compound	space group	system	functional	remark	substitution energy E<sub>sub</sub> [eV]
α-GeTe	R3m	Al substituting for Ge, 1 in 16	LDA	doubtful: it includes the strain energy of another functional's geometry	-0.2
trigonal NbTaN	P31m, #157	F atom occupying a N lattice site (F<sub>N</sub>) (site 2 of 2), sublattice concentration 1/9	TPSS	doubtful: it includes the strain energy of another functional's geometry	2.8
trigonal SnNbS<sub>4</sub>	P3m1, #156	Fe atom occupying a Nb lattice site (Fe<sub>Nb</sub>), sublattice concentration 1/4	SevenNet-0 (machine-learned potential)	doubtful: it includes the strain energy of another functional's geometry	2.1
hexagonal WSiC<sub>2</sub>	P6<sub>3</sub>mc, #186	Nb atom occupying a W lattice site (Nb<sub>W</sub>), sublattice concentration 1/8	r²SCAN	-	-0.9
trigonal In<sub>2</sub>AsSb	P3m1, #156	Te atom occupying a Sb lattice site (Te<sub>Sb</sub>) (site 1 of 3), sublattice concentration 1/9	r²SCAN	doubtful	-0.2
tetragonal SrHfO3	I4/mcm	Pb substituting for Sr, 1 in 8	r²SCAN	-	4.5
B20 RuGe	-	P atom occupying a Ge lattice site (P<sub>Ge</sub>), sublattice concentration 1/16	PBEsol	-	-0.4
trigonal Hg<sub>2</sub>SSe	P3m1, #156	Al atom occupying a Hg lattice site (Al<sub>Hg</sub>) (next to 1 S and 3 Se), sublattice concentration 1/16	r²SCAN	-	-1.6